{"compound": "an Al vacancy near the interface of Si3N4 on the polar faces of Al0.25Ga0.75N", "system": "5.8 Å into the Al0.25Ga0.75N from interface 1, the metal face, (0001), of Al0.25Ga0.75N against Si3N4, at a site bonded to 4 N", "method": "HISS", "remark": "one site in one model; not converged with the cell's size; the same calculation in HSE06 missed its lab check", "Fermi level position above the Al₀.₂₅Ga₀.₇₅N VBM where the stable charge state changes between -2 and -3 [eV]": 2.68}
{"compound": "CHCCHCCO adsorbed on Rh(100)", "method": "detailed balance with unit sticking on rev-vdW-DF2", "remark": "this method missed its lab check on binding energies", "lg(k_des/s⁻¹) at T = 200 °C": -42.1, "lg(k_des/s⁻¹) at T = 300 °C": -31.3, "lg(k_des/s⁻¹) at T = 400 °C": -23.7}
{"compound": "amorphous mixed oxide of indium, gallium and zinc in the atomic proportions 1:3:2", "system": "O atom (bonded to 1 In and 4 Zn; to 1 In and 3 Zn without the defect; 2.82 Å from the defect) at an O vacancy (charge 0; the missing O was bonded to 1 Ga and 3 Zn; nearest metals Zn at 1.2 Å, Ga at 1.4 Å, Zn at 3.0 Å, Zn at 3.2 Å and Ga at 3.2 Å)", "method": "LAK on r2SCAN geometries", "remark": "such values missed their lab check; a learned potential made the glass; includes a lasting rearrangement of the glass", "nuclear quadrupole coupling constant C_Q of ¹⁷O [MHz]": 2.47}
{"compound": "a-HfF₄", "system": "ligand transfer F* + SiHCl(CH3)2 → H* + SiFCl(CH3)2, which hands H to a top Hf atom (originally bonded to 6 F), periodic surface cell, 1.39 nm² in area", "method": "transition-state theory on r2SCAN+rVV10", "remark": "this method missed its lab check on barriers; one site of one small amorphous model; the products lie above the transition state", "lg(r/s⁻¹) per free surface site at 150 °C, starting from the gas at a pressure of 1 Torr": -5.7, "lg(r/s⁻¹) per free surface site at 250 °C, starting from the gas at a pressure of 1 Torr": -4.7, "lg(r/s⁻¹) per free surface site at 350 °C, starting from the gas at a pressure of 1 Torr": -4.0, "common logarithm of the elementary-step rate constant in s⁻¹ at 150 °C, referenced to the adsorbed state": -2.8, "common logarithm of the elementary-step rate constant in s⁻¹ at 250 °C, referenced to the adsorbed state": 0.0, "common logarithm of the elementary-step rate constant in s⁻¹ at 350 °C, referenced to the adsorbed state": 1.9}
{"compound": "layered hexagonal (held flat) Al₀.₇₅Sc₀.₂₅N with O on 6.25% of anion sites and compensating vacancies on 2.08% of cation sites", "system": "pinned to the wurtzite polymorph's (0001) surface mesh, biaxial in-plane strain of +3%, cation disorder from a single Al₃₅Sc₁₂N₄₅O₃ SQS", "method": "DFT (LDA)", "remark": "not checked against measurements", "lattice parameter a [Å]": 3.299, "unit-cell edge c [Å]": 4.273}
{"compound": "ZB gallium(III) arsenide", "system": "As-Te pair (As_Ga–Te_As), charge 0, spin 1/2, about C3v symmetry, nucleus: As with 4 Ga at 2.45 to 2.46 Å, 6.15 Å from the atom with the most spin, mean of 6 alike", "method": "PBEsol on HSE06 geometries", "remark": "rough, as it's sensitive to the k-mesh", "quadrupole coupling constant e²qQ/h of ⁷⁵As [MHz]": 6.83}
{"compound": "clean (110)-oriented InAs surface", "system": "reaction Zn(CH3)2(g) → ZnCH3* + CH3* (dissociative adsorption; ZnCH3 goes to the As atom and CH3 to the In atom) at two bonded surface atoms (bare In and bare As), slab model with a 1.57 nm² lateral cell", "method": "transition-state theory on RPBE//r2SCAN+rVV10", "remark": "r2SCAN+rVV10 missed its lab check on barriers", "log rate (base 10, s⁻¹ per free site) with the gas at 1 Torr as the initial state, at 400 °C": -2.4, "log rate (base 10, s⁻¹ per free site) with the gas at 1 Torr as the initial state, at 550 °C": -1.5, "log rate (base 10, s⁻¹ per free site) with the gas at 1 Torr as the initial state, at 700 °C": -0.9}
{"compound": "CH₃CH(CH₂)CH₃ overlayer on the Al/Cu-terminated θ-CuAl₂(101) surface", "system": "slab area 1.41 × 10⁻¹⁴ cm² per cell", "method": "RPBE//rev-vdW-DF2", "remark": "not checked against measurements", "E_form per adsorbate (mean, 0.7 nm⁻², reference states CH₄(g), H₂(g)) [eV]": 3.09, "E_form per adsorbate (mean, 1.4 nm⁻², reference states CH₄(g), H₂(g)) [eV]": 3.11, "E_form per adsorbate (mean, 2.1 nm⁻², reference states CH₄(g), H₂(g)) [eV]": 3.16, "E_form per adsorbate (mean, 2.8 nm⁻², reference states CH₄(g), H₂(g)) [eV]": 3.20, "E_form per adsorbate (mean, 3.6 nm⁻², reference states CH₄(g), H₂(g)) [eV]": 3.27, "E_form per adsorbate (mean, 4.3 nm⁻², reference states CH₄(g), H₂(g)) [eV]": 3.35}
{"compound": "initially bare GaN(10-10), after adsorbing 8.1 F per nm²", "system": "reaction 1/2 F2(g) → F(surface), 0.99 nm² cell", "method": "rev-vdW-DF2//r2SCAN+rVV10", "remark": "not checked against measurements; a rebuilt layer, which a real surface needn't reach", "average reaction energy from zero to this coverage [eV]": -3.36, "mean differential reaction energy over the coverage step from 6.1 per nm² to this coverage [eV]": -3.75}
{"compound": "reaction Al(C2H5)2(Cp)* → Al(C2H5)2* + (Cp)* on Al-terminated Ni2Al3(10-11)", "method": "harmonic transition-state theory on rev-vdW-DF2", "remark": "this method missed its lab check on barriers; an adsorbate's ring lies on the surface, and has nearly left its metal; the barrier may be too low, as DFT didn't follow the whole path", "log10 kf(200 °C) in s⁻¹": 8.7, "log10 kf(300 °C) in s⁻¹": 9.1, "log10 kf(400 °C) in s⁻¹": 9.5}
{"compound": "amorphous oxide of In and Zn in the atomic ratio 1:1", "system": "O atom (neighbours Zn at 1.99 Å (which has 4 O), In at 2.10 Å (6 O), In at 2.23 Å (6 O), In at 2.28 Å (5 O)), quenched, defect-free, sample ID 5, 1 eV broadening applied, energy calibrant: measured ZnO peak", "method": "r2SCAN with a full core hole", "remark": "such values missed their lab check; a learned potential made the glass", "leading-edge position of the O K-edge XAS at σ_abs = 0.25 Mb [eV]": 531.84, "absorption-weighted mean photon energy ⟨E⟩ at the O K edge from 528 to 548 eV [eV]": 538.19, "oxygen K-edge absorption peak energy (1st of 2 peaks) [eV]": 534.0, "O K-edge NEXAFS peak energy (2nd peak out of 2) [eV]": 537.6}
{"compound": "reaction Ti(CH3NCH2)(N(CH3)2)* → Ti(N(CH3)2)* + CH3NCH2* on Al-terminated Al3Ti(110) precovered with 8.6 C per nm²", "system": "slab area 1.4 × 10⁻¹⁴ cm² per cell", "method": "harmonic transition-state theory on rev-vdW-DF2", "remark": "this method missed its lab check on clean surfaces' barriers; the surface itself rearranges; the layer rearranges into a higher form than its reference, and a lower one may exist; the layer has a lower arrangement that the search missed; the barrier may be too high, as the path starts above the reactants' lowest state; may include a further rebuilding of the surface", "log10 kf(200 °C) in s⁻¹": -3.4, "log10 kf(300 °C) in s⁻¹": -0.4, "log10 kf(400 °C) in s⁻¹": 1.7}
{"compound": "SiO2 on Si(110)", "system": "Si atom (bonded to 1 O at 1.66 Å and 3 Si at 2.35 to 2.39 Å; 5.2 Å from the defect's centre; 1.0 Å into the Si from the interface) at interstitial H (charge -1; 1.3 Å into the amorphous SiO2 from the interface) in a stack", "method": "PBEsol ΔSCF on HSE06 geometries", "remark": "atoms' shifts narrowly missed their lab check; one small model of the interface; the frozen core made Si's shifts 12% too large in test molecules", "Si 2p binding energy shift with respect to the average in the interior of defect-free silicon [eV]": 0.55, "Si 2p ΔBE (initial-state part, ref. mean BE inside the Si without the defect) [eV]": 0.19, "final-state shift ΔEFS(Si 2p) from the mean line inside defect-free Si [eV]": 0.36}
{"compound": "Co(acac)2/N₂O thermal ALD process for Co on Co(0001)", "system": "doses: 10 Pa for 2 s then 100 Pa for 10 s, with 5 s purges, acac: acetylacetonate", "method": "a mean-field microkinetic model on r2SCAN+rVV10//rev-vdW-DF2 (worse than guessing on published processes)", "remark": "this model missed its lab check; the model has no sink for the precursor's carbon, so any that stays limits growth; no sign that the precursor is stable; the precursor may be bound too weakly, as this method favours another spin; saturation is unsure, as dense layers rebuild the surface", "maximum deposition temperature within the ALD window, scanned from 50 to 400 °C [°C]": 400}
{"compound": "alpha-quartz silicon dioxide", "space_group": "P3₂21, trigonal", "system": "Ir in an interstitial position, charge 0, spin 1/2, about C1 symmetry, nucleus: O with 2 Si at 1.63 to 2.03 Å and 1 Ir at 1.97 Å, 1.97 Å from the atom with the most spin", "method": "DFT-HSE06", "oxygen-17 hyperfine interaction tensor eigenvalue closest to zero [MHz]": 0.07, "¹⁷O principal hyperfine coupling constant (middle by magnitude) [MHz]": 2.39, "largest-magnitude principal value of the ¹⁷O hyperfine tensor [MHz]": -18.0, "core-polarization contribution to the ¹⁷O isotropic hyperfine coupling constant [MHz]": 2.73}
{"compound": "amorphous Ga-Zn oxide (Ga:Zn = 5:1)", "system": "O vacancy holding one H (charge 0; as H on metal; the missing O was bonded to 3 Ga; nearest metals Ga at 1.6 Å, Ga at 1.7 Å, Ga at 2.3 Å, Ga at 3.3 Å and Ga at 3.4 Å)", "method": "DFT-r2SCAN", "remark": "not checked against measurements; a learned potential made the glass; this form is never the stable one in HSE06", "rms width of the whole ESR spectrum from In, Ga and H hyperfine coupling [mT]": 102.7, "root-mean-square width of the entire electron spin resonance spectrum arising from indium, gallium and hydrogen hyperfine interactions (neglecting the nucleus that broadens it most) [mT]": 12.6, "PR_spin (fraction of cell, ≈170 atoms)": 0.037}